Calculated properties

InGaZnO₄ [P2/m, #10], vacancy–Ga complex (V_In–Ga_Zn), Ga and Zn ordered in rows, charge -2, on the In site with 6 O at 2.15 to 2.21 Å, atom: O with 1 Ga at 1.82 Å and 2 In at 2.11 Å, 1.8 Å from the defect / HSE06 ΔSCF on r2SCAN geometries (remark: such values missed their lab check) / O 1s core-level shift relative to the same site in the perfect crystal: -0.90 eV / ΔE_B(O 1s) relative to the perfect-crystal O site average: -1.13 eV